Crystal & System & Functional & Remark & Formation enthalpy [eV] \\
\hline
aluminium nitride & point defect $\mathrm{H_{i}}$ (q = 0), 48-atom cell, Al-rich & WC & doubtful: it includes the strain energy of another functional's geometry & 2.71 \\